{"compound": "monoclinic Ta2HfSc6LiC6Cl6", "space_group": "C2/m", "method": "DFT-r2SCAN", "formation energy from the elements [eV per atom]": -1.6}